Compound  Case  Functional  Remark  O K-edge onset energy (σ = 0.25 Mb) [eV]  Spectral centroid Ec of the oxygen K-edge absorption in the range 528 to 548 eV [eV]  1st peak energy in O K-XANES (of 3 peaks) [eV]  O K-edge photoabsorption peak location (no. 2 of 3) [eV]  O K-edge photoabsorption peak location (no. 3 of 3) [eV]
glassy InGaZnO4  O atom (neighbours Ga at 1.81 Å (which has 4 O), In at 2.06 Å (6 O), In at 2.10 Å (5 O)), defect-free, quenched sample 8, 1 eV broadening, energy scale calibrated to ZnO's measured peak  r2SCAN with a full core hole  such values missed their lab check; a learned potential made the glass  531.96  538.78  533.2  536.3  538.7